DFT results

Li₂CaGeO₄ (I4̄2m) / Boltzmann equation in r2SCAN+rVV10 / ratio of coherence conductivity κc to total lattice thermal conductivity κL at room temperature (BTE with the r2SCAN functional): 4.01 % / ratio of κL in the most conductive direction to that in the least conductive at room temperature (Boltzmann transport, r²SCAN): 1.51 / worst-direction phonon thermal conductivity kph at room temperature (Boltzmann transport, r2SCAN): 6.66 W m⁻¹ K⁻¹ / mean phonon Γ/ω at room temperature (r2SCAN BTE): 1.72 % / κl,avg (300 K, phonon BTE, r2SCAN): 8.94 W m⁻¹ K⁻¹